First-principles data

| Crystal | Space group | Method | Result |
|---|---|---|---|
| BaTiSb2 | #122 | HSE06+D3 | calculated least direct gap 0.34 eV; density 5.47 g/cm³; energy above competing phases 441 meV/atom |
| Y3ZnPO3F2 | #166 | r²SCAN | calculated least direct gap 1.79 eV |
| La3Cu3As4 | I-43d | HSE | calculated least direct gap 0.92 eV; calculated band gap with spin-orbit coupling 0.86 eV |
| Ag2Te3O8 | #2 | HSE | calculated least direct gap 2.78 eV; calculated band gap with spin-orbit coupling 2.75 eV |
| potassium tetrasilicate | #113 | HSE | calculated least direct gap 5.91 eV |
| GaAsSe | #62 | HSE | calculated least direct gap 2.04 eV; calculated band gap with spin-orbit coupling 2.01 eV |
| Ge2As2S5 | P-3m1 | HSE | calculated least direct gap 0.89 eV |
| LiVMoO6 | P21/m | HSE | calculated least direct gap 4.16 eV; calculated band gap with spin-orbit coupling 4.09 eV |
| CoAsP | P21/c | HSE | calculated least direct gap 0.83 eV; calculated band gap with spin-orbit coupling 0.72 eV |
| Zr2TiO6 | #136 | HSE | calculated least direct gap 4.28 eV |
| In32Sn7TeS32 | R3 | HSEsol | calculated least direct gap 0.76 eV; calculated band gap with spin-orbit coupling 0.68 eV; density 4.94 g/cm³; energy above competing phases 24 meV/atom |
| AgInGeS4 | #62 | HSE | calculated least direct gap 1.06 eV |